rev-vdW-DF2 gives HCOO adsorbed on Rh(211) precovered with 1.7 (Cp) per nm² (1.78 nm² cell) (remark: the search may have missed a lower arrangement of the layer) a d_min(O–Rh), adsorbate O to surface Rh of 2.09 Å, a longest O-C bond length in the adsorbate of 1.27 Å and a C–H bond distance in the adsorbate of 1.11 Å.